1. Ti3Si (Pm-3n): GGA-PBEsol density of states within about 0.4 eV of the Fermi level 1.404 states/eV per atom
2. indium(I) selenide (In2Se) (P63/mmc), (0001) face, 11.3 Å film: DFT-LDA (remark: doubtful: it includes the strain energy of another functional's geometry) surface energy 0.39 J/m2
3. NaCuTiF6 (P312): PET-MAD-S 1.6 (machine-learned potential) bulk modulus 68 GPa
4. V3Cr4W (Im-3m): GGA-PBEsol density of states within about 0.4 eV of the Fermi level 0.798 states/eV per atom, energy of mixing from V3W5 and V3Cr5 in the Im-3m structure 6.859 meV/atom